Calculations on amorphous Ir24Ta36N40 (melt-quenched, atoms at rest) with r²SCAN + Kubo-Greenwood on PBEsol geometries (remark: this method missed its lab check on glasses; the true value may be far higher, owing to localization; its elements have begun to separate, so it may depend on the cell's size; a learned potential made the glass) yield a ρ_res of 418 micro-ohm cm.
Calculations on fluorine atoms randomly occupying nitrogen lattice sites in ZrN in No. 225 (2.9 per 100 lattice sites, or 6% of the N sites, atoms at rest, averaged over directions) with LDA + Kubo-Greenwood on PBEsol geometries yield a ρ_0 of 25.1 micro-ohm cm and a ratio of residual resistivity ρ_0 to defect content of 8.7 μΩ cm per % of sites.
Calculations on amorphous-phase Ta60C15N25 (melt-quenched, atoms at rest) with r²SCAN + Kubo-Greenwood on PBEsol geometries (remark: this method missed its lab check on glasses; a learned potential made the glass) yield a ρ_res of 229 micro-ohm cm.
With r²SCAN + Kubo-Greenwood on PBEsol geometries, we obtain for O atoms randomly occupying interstitial sites in AlTi in No. 123 (5.9 per 100 lattice sites, atoms at rest, averaged over directions) (remark: not checked against measurements) a ρ_0 of 65.7 micro-ohm cm and a ratio of residual resistivity ρ_0 to defect content of 11 μΩ cm per % of sites.
Calculations on argon atoms randomly occupying ruthenium lattice sites in Ru in No. 194 (3.1 per 100 lattice sites, atoms at rest, averaged over directions) with LDA + Kubo-Greenwood on PBEsol geometries yield a ρ_0 of 32.3 micro-ohm cm and a ratio of residual resistivity ρ_0 to defect content of 10 μΩ cm per % of sites.
Calculations on silver atoms randomly occupying aluminum lattice sites in Al2Cu in No. 140 (6.2 per 100 lattice sites, or 9% of the Al sites, atoms at rest, averaged over directions) with r²SCAN + Kubo-Greenwood on PBEsol geometries yield a ρ_0 of 18.6 micro-ohm cm and a ratio of residual resistivity ρ_0 to defect content of 3.0 μΩ cm per % of sites.
Calculations on randomly placed I atoms on Mo sites in Mo in Im-3m (6.0 per 100 lattice sites, atoms at rest, averaged over directions) with r²SCAN + Kubo-Greenwood on PBEsol geometries yield a ρ_0 of 50.2 micro-ohm cm and a ratio of residual resistivity ρ_0 to defect content of 8.4 μΩ cm per % of sites.
Calculations on amorphous-phase Ti48Si12C40 (melt-quenched, atoms at rest) with r²SCAN + Kubo-Greenwood on PBEsol geometries (remark: this method missed its lab check on glasses; some light atoms bonded to each other; a learned potential made the glass) yield a ρ_res of 235 micro-ohm cm.
With r²SCAN + Kubo-Greenwood on PBEsol geometries, we obtain for randomly placed Ru atoms on Al sites in Al3Sc in Pm-3m (12.0 per 100 lattice sites, or 16% of the Al sites, atoms at rest, averaged over directions) a ρ_0 of 133 micro-ohm cm and a ratio of residual resistivity ρ_0 to defect content of 11 μΩ cm per % of sites.
Calculations on amorphous-phase Ta48Ti12N40 (melt-quenched, atoms at rest) with r²SCAN + Kubo-Greenwood on PBEsol geometries (remark: this method missed its lab check on glasses; one sample is partly crystalline; a learned potential made the glass) yield a ρ_res of 235 micro-ohm cm.
Calculations on amorphous-phase Ir65Ta35 (melt-quenched, atoms at rest) with r²SCAN + Kubo-Greenwood on PBEsol geometries (remark: this method missed its lab check on glasses; a learned potential made the glass) yield a ρ_res of 197 micro-ohm cm.
With r²SCAN + Kubo-Greenwood on PBEsol geometries, we obtain for randomly placed Ni atoms on Al sites in Al in Fm-3m (12.0 per 100 lattice sites, atoms at rest, averaged over directions) a ρ_0 of 21.8 micro-ohm cm and a ratio of residual resistivity ρ_0 to defect content of 1.8 μΩ cm per % of sites.
With r²SCAN + Kubo-Greenwood on PBEsol geometries, we obtain for random vacancies on the Al sublattice of AlRu in No. 221 (2.8 per 100 lattice sites, or 6% of the Al sites, begun with parallel moments, atoms at rest, averaged over directions, two spin channels in parallel) (remark: spin mixing could raise it; this functional tends to overestimate metals' moments; relaxed without spin) a ρ_0 of 19.5 micro-ohm cm and a ratio of residual resistivity ρ_0 to defect content of 6.9 μΩ cm per % of sites.
With r²SCAN + Kubo-Greenwood on PBEsol geometries, we obtain for amorphous-phase Ir50Ta50 (melt-quenched, atoms at rest) (remark: this method missed its lab check on glasses; a learned potential made the glass) a ρ_res of 185 micro-ohm cm.
With r²SCAN + Kubo-Greenwood on PBEsol geometries, we obtain for amorphous-phase Ti60Si15O25 (melt-quenched, atoms at rest) (remark: this method missed its lab check on glasses; a learned potential made the glass) a ρ_res of 254 micro-ohm cm.
Calculations on chlorine atoms randomly occupying iridium lattice sites in AlIr in No. 221 (6.1 per 100 lattice sites, or 12% of the Ir sites, atoms at rest, averaged over directions) with PBEsol + Kubo-Greenwood (remark: spin-orbit coupling, which is left out, would probably raise it; many defects may have changed form on relaxing; not fully relaxed) yield a ρ_0 of 141 micro-ohm cm and a ratio of residual resistivity ρ_0 to defect content of 23 μΩ cm per % of sites.